DFT results

At the DFT-PBEsol level, Hf5CP2N2 (Cm) (remark: doubtful: it includes the strain energy of another functional's geometry) shows a heat of formation of -1.3 eV/atom. At the DFT-r2SCAN level, B5P3As2 (Imm2) shows a heat of formation of -0.3 eV/atom. According to revPBE+D3(BJ), Al2InGa3P6 (Cm) (remark: doubtful: the cell isn't fully relaxed) has a heat of formation of -0.4 eV/atom. At the DFT-PBEsol level, Sb3Ga3P2As4 (Cm, No. 8) shows a heat of formation of -0.1 eV/atom. According to SevenNet-0 (machine-learned potential), BiOBr (Pnma, No. 62) has a heat of formation of -1.1 eV/atom. When BiOBr (P4/nmm) is measured, the formation enthalpy is -297 kJ/mol. At the DFT (LDA) level, Na3As-type Rb3As (P63/mmc) (remark: doubtful: it includes the strain energy of another functional's geometry) shows a heat of formation of -0.3 eV/atom. According to SevenNet-0 (machine-learned potential), D022 VNi3 (I4/mmm, No. 139) has a heat of formation of -0.3 eV/atom. According to DFT-PBE, Si2GeN4 (P21/m, No. 11) (remark: doubtful) has a heat of formation of -0.7 eV/atom.